Computed values

Calculations on W3Mo3Pt2 (P-4m2) (+2.4% biaxial strain in the (001) plane, other dimensions held) with optPBE-vdW yield a DOS within ~0.2 eV of E_F of 0.908 states/eV per atom, an energy relative to the unstrained structure of 30.98 meV/atom and a direction-averaged in-plane stress σ_ip (positive for tension) of 12.52 GPa.
With LDA, we obtain for TiCr5Ga2 (P-4m2) a DOS within ~0.2 eV of E_F of 0.799 states/eV per atom.
Calculations on LaYAg3Zn (Cm) (-2% biaxial strain in the (100) plane) with GGA-PBEsol yield a DOS within ~0.2 eV of E_F of 0.622 states/eV per atom, an energy relative to the unstrained structure of 4.962 meV/atom and a direction-averaged in-plane stress σ_ip (positive for tension) of -1.838 GPa.
Calculations on Nb2NiBi (P21/m) (+1% biaxial strain in the (010) plane) with v2-sregTM yield a DOS within ~0.2 eV of E_F of 0.839 states/eV per atom.
Calculations on NbPd2 (Immm) (at 9 GPa) with HSE12s yield a DOS within ~0.2 eV of E_F of 0.468 states/eV per atom and a mean Fermi velocity ⟨v_F⟩ of 6.956 10⁵ m/s.
With WC, we obtain for Ta5AlC2 (P-6m2) (on the lattice of Hf5AlC2) a DOS within ~0.2 eV of E_F of 0.733 states/eV per atom.
Calculations on Ni5AgSe (P4/mmm) with HISS yield a DOS within ~0.2 eV of E_F of 0.412 states/eV per atom.
With GGA-PBEsol, we obtain for CoNiCu3 (Imm2) a DOS within ~0.2 eV of E_F of 0.990 states/eV per atom, a spin polarisation near the Fermi level of -60.98 % and a largest local magnetic moment (spin contribution) of 1.561 μ_B.
Calculations on Ni3Cu7 (C2/m) (+2% biaxial strain in the (010) plane) with BEEF-vdW yield a DOS within ~0.2 eV of E_F of 0.584 states/eV per atom.
With r²SCAN, we obtain for Y2Mn2Ga2B (C2/m) a DOS within ~0.2 eV of E_F of 0.577 states/eV per atom.
Calculations on BaHfSe3 (P63/mmc) (on the lattice of BaTiSe3) with GGA-PBEsol (remark: doubtful) yield a DOS within ~0.2 eV of E_F of 0.276 states/eV per atom.
Calculations on MoCr2InB4 (Pmmm) with HSE yield a DOS within ~0.2 eV of E_F of 0.355 states/eV per atom.
With r²SCAN, we obtain for Nb8Tl (I4/mmm) a DOS within ~0.2 eV of E_F of 0.996 states/eV per atom, a Voigt–Reuss–Hill shear modulus of 34.71 GPa, a polycrystalline Young's modulus (Hill) of 97.28 GPa, an elastic modulus C11 of 193.2 GPa, an elastic modulus C12 of 168.9 GPa and an elastic modulus C13 of 126.7 GPa.
Calculations on Co2NiCuAl4 (Amm2) with vdW-DF3-opt1 yield a DOS within ~0.2 eV of E_F of 0.493 states/eV per atom.
With GGA-PBEsol, we obtain for PtCu3Al3 (R3m) a DOS within ~0.2 eV of E_F of 0.367 states/eV per atom.
Calculations on IrSnSe4 (P2/m) (on the lattice of IrSnS4) with r2SCAN+D3(BJ)-ATM yield a DOS within ~0.2 eV of E_F of 0.308 states/eV per atom.
With WC, we obtain for TiTaCu5Pt (Pmm2) (-3.6% biaxial strain in the (001) plane, other dimensions held) a DOS within ~0.2 eV of E_F of 0.631 states/eV per atom.
With r²SCAN, we obtain for PtAgIr6 (P4/mmm) a DOS within ~0.2 eV of E_F of 1.443 states/eV per atom.
With LDA, we obtain for TiTaNbN3 (P3m1) (at 6 GPa) a DOS within ~0.2 eV of E_F of 0.432 states/eV per atom.
With vdW-DF3-opt1, we obtain for Mg4IrPdIn2 (P-6m2) a DOS within ~0.2 eV of E_F of 0.500 states/eV per atom.
Calculations on Ir5Co (Cmmm) with MS-PBEl yield a DOS within ~0.2 eV of E_F of 0.994 states/eV per atom.
With N12, we obtain for LaAu4In2 (I4/mmm) a DOS within ~0.2 eV of E_F of 0.342 states/eV per atom.
Calculations on Ti6AlSn (Pmm2) with GGA-PBEsol yield a DOS within ~0.2 eV of E_F of 0.958 states/eV per atom.
With GGA-PBEsol, we obtain for Cu6In2SnSb (P-6m2) a DOS within ~0.2 eV of E_F of 0.331 states/eV per atom.
Calculations on Ta2TiMoSi4 (Pmm2) with HISS yield a DOS within ~0.2 eV of E_F of 0.296 states/eV per atom.
With LDA, we obtain for ZrTiVN3 (P3m1) (+1.6% biaxial strain in the (0001) plane) a DOS within ~0.2 eV of E_F of 0.544 states/eV per atom.
With r²SCAN, we obtain for Fe3Co3Cu4 (P3m1) a DOS within ~0.2 eV of E_F of 0.699 states/eV per atom, a spin polarisation near the Fermi level of -59.46 % and a largest local magnetic moment (spin contribution) of 2.848 μ_B.
Calculations on Ti8In (I4/mmm) with GGA-PBEsol yield a DOS within ~0.2 eV of E_F of 1.220 states/eV per atom.
With r²SCAN, we obtain for Sc6In2N (Fm-3m) (+3% biaxial strain in the (111) plane, other dimensions held) a DOS within ~0.2 eV of E_F of 1.024 states/eV per atom, an energy relative to the unstrained structure of 21.00 meV/atom and a direction-averaged in-plane stress σ_ip (positive for tension) of 5.292 GPa.
Calculations on V5MnFe4 (P4/mmm) with GGA-PBEsol yield a DOS within ~0.2 eV of E_F of 1.204 states/eV per atom, a spin polarisation near the Fermi level of 55.72 %, a largest local magnetic moment (spin contribution) of 0.940 μ_B, a magnetocrystalline anisotropy energy (positive for an easy axis) of 0.000 meV/atom, a MAE density (easy axis if positive) of 0.003 MJ/m³ and a m_L (most magnetic element) of 0.013 μ_B.
With r²SCAN, we obtain for W3MoSi2 (Fmm2) (+2% uniaxial strain along [100], other dimensions held) a DOS within ~0.2 eV of E_F of 0.600 states/eV per atom, an energy relative to the unstrained structure of 7.626 meV/atom and a longitudinal stress in uniaxial tension (+) or compression (−) of 8.272 GPa.
Calculations on Ti2V3Cu (R-3m) with LDA yield a DOS within ~0.2 eV of E_F of 1.108 states/eV per atom.